With optB88-vdW, we obtain for Al₂In₂N₃As (Pmm2, No. 25) a volume of 16 Å³/atom.